DFT results

MgZn₄S₅ (space group No. 160), +1.5% (0001) biaxial strain by GGA-PBEsol => lattice parameter along the a axis 3.880 Å, cell parameter along the c axis 46.61 Å, density 3.657 g/cm³, mean distance to the closest neighbouring atom 2.337 Å, minimum distance from S to its nearest neighbors 2.324 Å, longest S–X distance (X = first-shell neighbor) 2.454 Å
TiBiFe2O6 (space group R3), -0.75% uniaxial strain along [0001] by GGA-PBEsol (remark: not the ground state) => avg. transverse strain εT 0.203 %